Calculations on YSc3Pd4 in P4/mmm with MS-B86bl yield a density of states within about 0.2 eV of the Fermi level of 0.604 states/eV per atom.